Simulation summary

Formula & Space group & Case & Functional & Net moment [μB per atom] \\
\hline
RuCoNi₂ & No. 166 & (101̄0) surface plane, 6.6 Å slab & optPBE-vdW & 0.7 \\